DFT results

the aqueous oxidation of the Si-H bond of SiH(SiH3)2-H (a cluster model of silicon) by H2O2 with HF, 3 further explicit waters, etchant at 1 mol/L, its parts already together, one-step oxidation by ωB97M-V/C-PCM//B3LYP-D4 (remark: this method missed its lab check; B3LYP-D4 and ωB97M-V disagree, so the saddle may be misplaced; probably too high, as this functional overestimates saddles with a long O-O bond) => Gibbs energy barrier at 25 °C (largest rise from the reactants or any minimum reached first) 166.5 kJ/mol, log10 of the Eyring rate per bond in s⁻¹ (25 °C, 1 mol/L of preassociated etchant) -16.4
gaseous CH3CO, name: acetyl radical by PBE0-D3(BJ)//ωB97X-D3(BJ) (remark: this method's mean absolute error is over its lab check's limit) => adiabatic electron affinity 0.26 eV
α-quartz SiO2 (P3221), C on Si's site next to interstitial H, charge +1, C1 symmetry, local vibrational mode: the 2nd highest of 6 by r2SCAN (remark: its lab check passed, but had no case like this) => harmonic wavenumber 1536 cm-1, harmonic wavenumber (¹³C in place of ¹²C at the defect's C) 1496 cm-1, harmonic wavenumber (¹⁸O in place of ¹⁶O at an O 1.27 Å from the defect's C) 1521 cm-1
a-HfO2 with an OH site density of 6.7 sites/nm², reaction PhSH → SPh* + H* (by S-H scission; PhSH = benzenethiol), 1.19 nm² supercell by optB88-vdW//r2SCAN+rVV10 (remark: r2SCAN+rVV10 missed its lab check on barriers; one patch of a glass that a learned potential made) => activation barrier (from the adsorbed state) 0.13 eV, transition-state energy (relative to the separated reactants) -0.99 eV
bare Mo(110) surface, C atom (bonded to 3 H and C) of intact adsorbed Si(nPr)Cl3, surface concentration Γ = 0.89 nm⁻² by r2SCAN+rVV10 (remark: at best metastable, as a reacted form is lower) => shortest bond length C-H 1.09 Å, longest bond length C-H 1.10 Å, bond length C-C 1.52 Å, height above the adsorbate-free surface's top heavy atom 3.9 Å
near-interface N vacancy in Si3N4/Si(001), at a depth of 2.4 Å in amorphous Si3N4 from interface 1, 3-fold coordinated by Si by HSE06 (remark: one site in one model; shallow levels aren't counted; includes a wider rearrangement of the stack) => stable charge with the Fermi level at the VBM of Si 1 e, stable charge with the Fermi level at the CBM of Si -1 e
L12 ZrIr3 (Pm-3m) by RPBE + Boltzmann transport with electron-phonon scattering (remark: the same calculation in r2SCAN missed its lab check) => phonon-limited resistivity at 295 K 11.0 μΩ cm, electron mean free path at 295 K, as ρλ over the phonon-limited resistivity 7.45 nm
F-covered Ir(111) (1.0 F atoms per nm² on the terrace), etch step *IrF + *F → IrF2(g) (the Ir is an adatom, and takes F from the terrace), 1.02 nm² surface cell by r2SCAN+rVV10 (remark: a structure isn't fully relaxed) => zero-point correction to the activation barrier -0.01 eV
gas-phase dissociative ionization e⁻ + ZnMe(CH2Ph) → ZnMe⁺ + CH2Ph + 2 e⁻ by PBE0-D3(BJ)//ωB97X-D3(BJ) (remark: not checked against measurements) => thermochemical threshold energy at 0 K 9.80 eV
Ni + Ge system (two neutral atoms in free space), lowest-lying state found, central collision (b = 0), energy in the centre-of-mass frame by scalar-relativistic ωB97M-V (remark: not checked against measurements) => distance of closest approach (at 1000 eV) 0.554 Å, distance of closest approach (at 3000 eV) 0.3892 Å
0.25 ML O(hcp)/Ru(0001)-(2×2), reacted BH3 (split into BH2 (on O and Ru) and H (on Ru)), surface concentration Γ = 0.99 nm⁻² by r2SCAN on r2SCAN+rVV10 geometries (remark: other products may be lower) => work function with the adsorbate 5.40 eV
gas-phase dissociative ionization e⁻ + InH3(PMe3) → InH3⁺ (as loosely held pieces) + PMe3 + 2 e⁻ by CCSD(T)//ωB97X-D3(BJ) (remark: not checked against measurements) => thermochemical threshold energy at 0 K 10.48 eV
freestanding rutile-type SnO2 (P42/mnm) nanosheet with (100) faces and a thickness of 8 cation layers, unpassivated by one-shot HSE06 on r2SCAN+rVV10 orbitals and geometries (remark: not checked against measurements) => surface energy (mean of both faces) 1.34 J/m2, energy relative to the bulk rutile (P42/mnm) phase 318.1 meV per cation
Hf substituting for Ta in amorphous Ta2N, site-averaged by PBEsol on r2SCAN geometries (remark: not checked against measurements; a learned potential made the glass; some hops don't start from their lowest state; sites were chosen for an easy hop of the host's atom) => binding energy to a neighbouring Ta vacancy (positive if they attract) 0.51 eV, barrier to hop into a neighbouring Ta vacancy 0.64 eV, activation energy of the vacancy hop relative to Ta's own (barrier difference less binding) -0.63 eV
He + Os system (two neutral atoms in free space), zero of energy at infinitely separated atoms, lowest electronic state obtained by scalar-relativistic ωB97M-V (remark: not checked against measurements) => interaction energy (0.35 Å apart) 688.2 eV, interaction energy (0.4 Å apart) 485.8 eV, interaction energy (0.45 Å apart) 349.2 eV, interaction energy (0.5 Å apart) 254.9 eV
Si2H6 on the hydroxylated (0001) face of alpha-phase Al2O3 bearing 15.3 bridging OH nm⁻², non-dissociative adsorption, θ = 0.73 nm⁻² by rev-vdW-DF2//r2SCAN+rVV10 (remark: not checked against measurements) => adsorption energy (negative if bound) -0.36 eV